ZnMoO4·H2O (C2/c) by DFT (r2SCAN) → occupation n_1s per H atom 0.3, occupied H 1s band center relative to the valence band maximum -7.18 eV
ScAu6Si2 (P4/mmm) by DFT (r2SCAN) → occupation n_3d per Sc atom 1.8, centroid of the occupied Sc 3d PDOS (EF = 0) -2.29 eV, occupation n_5d per Au atom 9.7, centroid of the occupied Au 5d PDOS (EF = 0) -4.95 eV, occupation n_3p per Si atom 3.2, centroid of the occupied Si 3p PDOS (EF = 0) -4.73 eV